- monoclinic hafnium dioxide (space group P2_1/c), Lu_Hf-S_O, lowest-energy structure taken separately for each charge: r²SCAN (remark: not checked against measurements) transition level above valence band (+3/+1) 0.93 eV, pressure coefficient of the transition level's height above the valence band (+3/+1) 17 meV/GPa, pressure coefficient of the transition level's depth below the conduction band (+3/+1) -11 meV/GPa
- β-Ga2O3 (space group C2/m), interstitial Au: HSE06 + a hydrogenic model with r²SCAN's band mass (remark: a lower state may be missing; spin-orbit coupling matters here, and is left out; less sure for a partly filled d or f shell; the host's gap may be too narrow; this method missed its lab check) transition level above valence band (+1/0) 4.17 eV, transition level below conduction band (+1/0) 0.03 eV
- monoclinic ZrO2 (space group P21/c), C on O's site next to Mg on Zr's site, in its lowest form at each charge: HSE (remark: its two charges lie on unlike sites or axes; not checked against measurements) transition level above valence band (+2/0) 3.59 eV, pressure coefficient of the transition level's height above the valence band (+2/0) -2 meV/GPa, pressure coefficient of the transition level's depth below the conduction band (+2/0) -2 meV/GPa
- alpha-aluminium oxide (space group R-3c), Hf_Al-Zr_Al, lowest-energy structure taken separately for each charge: r²SCAN (remark: not checked against measurements) transition level above valence band (+1/0) 5.06 eV, pressure coefficient of the transition level's height above the valence band (+1/0) 5 meV/GPa, pressure coefficient of the transition level's depth below the conduction band (+1/0) 45 meV/GPa
- zircon-type ZrSiO4, Ba_Si: HSE (remark: the host's gap may be too narrow) transition level above valence band (+3/+1) 1.03 eV, transition level below conduction band (+3/+1) 5.43 eV, transition level above valence band (+1/0) 1.46 eV, transition level below conduction band (+1/0) 5.00 eV, transition level above valence band (0/-2) 2.97 eV, transition level below conduction band (0/-2) 3.48 eV
- sphalerite zinc telluride, Fe_Zn, total magnetic moment 4 μB for q = 0 and 3 μB for q = -1: HISS (remark: this method missed its lab check) transition level above valence band (0/-1) 2.04 eV, transition level below conduction band (0/-1) 0.59 eV
- 4H-carborundum (space group P6_3mc), N_C-O_C, at two h-type C lattice sites, spin moment 1 μB in the +2 charge state and 0 μB in the +1 charge state, the +1 state being metastable rather than the lowest-energy form: r²SCAN (remark: the pair isn't bound at some charges; this method missed its lab check) transition level above valence band (+2/+1) 1.45 eV, transition level below conduction band (+2/+1) 1.15 eV
- wurtzite zinc monoxide, Os_Zn, lowest-energy structure taken separately for each charge: HSE (remark: not checked against measurements) transition level above valence band (+3/+2) 0.97 eV, pressure coefficient of the transition level's height above the valence band (+3/+2) -41 meV/GPa, pressure coefficient of the transition level's depth below the conduction band (+3/+2) 57 meV/GPa
- A-lanthanum(III) oxide, Ge_La, net magnetization 1 μB (q = 0), 0 μB (q = -1), metastable geometry for q = 0: DD-r²SCAN (remark: one charge is never the lowest (negative U)) transition level above valence band (0/-1) 2.94 eV, transition level below conduction band (0/-1) 3.09 eV
- luzonite Ga0.75Al0.25As, Pt_Ga, atomically ordered alloy: G0W0@r²SCAN + r²SCAN relaxation energies (remark: spin-orbit coupling matters here, and is left out; less sure for a partly filled d or f shell; may be too deep; not converged with the cell's size; not checked against measurements) transition level above valence band (+1/0) 0.38 eV
- monoclinic ordered Sc0.125Al0.875N (space group Cm), Bi_Sc, atomically ordered alloy: r²SCAN with HSE06 band edges (remark: spin-orbit coupling matters here, and is left out; the host's gap may be too narrow) transition level above valence band (+2/+1) 2.17 eV, transition level below conduction band (+2/+1) 3.17 eV, transition level above valence band (+1/0) 2.93 eV, transition level below conduction band (+1/0) 2.41 eV, transition level above valence band (0/-1) 4.95 eV, transition level below conduction band (0/-1) 0.39 eV
- sinoite (disilicon dinitride oxide), F_N: HSE (remark: the host's gap may be too narrow) transition level above valence band (0/-2) 4.75 eV, transition level below conduction band (0/-2) 1.85 eV